DFT results

According to r²SCAN+U+rVV10, K₂LiMnBr₅ (Cmc2₁) has a convex hull distance ΔE_hull of 36 meV per atom and a ρ of 3.42 g/cm^3.

According to r2SCAN meta-GGA, AgPdSn₂F₁₁ (C2/m) has an Ag 4d orbital occupancy per atom of 9.9, a normalized first moment of the occupied Ag 4d projected density of states about the VBM of -0.74 eV, a Pd 4d orbital occupancy per atom of 8.2, a normalized first moment of the occupied Pd 4d projected density of states about the VBM of -2.60 eV, a Sn 5s orbital occupancy per atom of 0.5 and a normalized first moment of the occupied Sn 5s projected density of states about the VBM of -8.85 eV.

According to r²SCAN+U, V₂SiO₄ (Fd3̄m) has a net spin moment of 0.00 μ_B/atom.

According to r2SCAN meta-GGA, SrPdPtSn₂ (I4̄m2) has a Sn 5p orbital occupancy per atom of 3.0 and a band center ε_5p − E_F of occupied Sn states of -3.06 eV.